First-principles data

| crystal | symmetry | case | method | computed band gap E$_g$ [eV] |
|---|---|---|---|---|
| CaBiS$_2$Br(010) slab | C2/m | 6.0 Å slab | HSE12 | 2.70 |
| ZrAuZn$_2$ | Fm-3m | - | r²SCAN+SOC | 0.00 |